DFT results

At the r2SCAN meta-GGA level, a neutral Zr_Ag center (12-fold site) in ZrAg2In (P4mm) (pure-element reservoirs, 32-atom supercell) shows an E_form of 0.1 eV.

According to PET-MAD-S 1.6 (machine-learned potential), a neutral v_Se center (site 2 of 4) in TiPt3Se8 (P-3m1) (pure-element reservoirs, 36-atom supercell) (remark: doubtful: it includes the strain energy of another functional's geometry) has an E_form of 1.9 eV.

According to PET-OMAD-S (machine-learned potential), a neutral Rh vacancy in TiRhAs (P31m) (27-atom cell, from the pure elements) has an E_form of 1.1 eV.

At the SOGGA level, a neutral v_S center in ordered ScSe0.5S0.5 (P63/mmc) (pure-element reservoirs, 32-atom supercell) (remark: doubtful: it includes the strain energy of another functional's geometry) shows an E_form of 4.7 eV.

At the r2SCAN meta-GGA level, a neutral Ti_Ga center in Ti2Ni2Ga (P4/mbm) (pure-element reservoirs, 30-atom supercell) (remark: doubtful) shows an E_form of 1.2 eV.

At the MACE-MPA-0 (machine-learned potential) level, a neutral v_Hg center (next to 1 S, 1 Se and 2 Te) in Hg4SSe2Te (P1) (pure-element reservoirs, 32-atom supercell) shows an E_form of 0.8 eV.

At the optB86b-vdW level, a neutral Va_Ta center (site 2 of 3) in Ta3TiVC5 (R3m) (pure-element reservoirs, 40-atom supercell) (remark: doubtful: it includes the strain energy of another functional's geometry) shows an E_form of 5.8 eV.

According to r²SCAN+D3(BJ), a neutral v_Br center in KIBr2 (R-3m) (pure-element reservoirs, 28-atom supercell) has an E_form of 1.5 eV.

At the r2SCAN meta-GGA level, a neutral H_i center in La2H5 (I41/amd) (28-atom simulation cell, H-rich chemical potentials) shows an E_form of -0.4 eV.

According to r2SCAN meta-GGA, a neutral O_i center in Tl2BiAsTe4 (P2/m) (pure-element reservoirs, 32-atom supercell) (remark: doubtful: the cell's symmetry or starting geometry may have kept it from a lower structure) has an E_form of 0.1 eV.

At the BEEF-vdW level, a neutral Ta-on-Cr antisite in Ta3CrAl2C2 (P3m1) (32-atom cell, from the pure elements) (remark: doubtful: it includes the strain energy of another functional's geometry) shows an E_form of -0.5 eV.

At the r2SCAN meta-GGA level, a neutral v_Pd center in Ba3Pd4Au4 (I-42m) (pure-element reservoirs, 33-atom supercell) (remark: doubtful: it includes the strain energy of another functional's geometry) shows an E_form of 0.9 eV.